First-principles data

Al$_{2}$Pt [Fm-3m], Fe$_{Pt}$ by PBEsol on r2SCAN geometries -> μ(Fe) 0.37 Bohr magnetons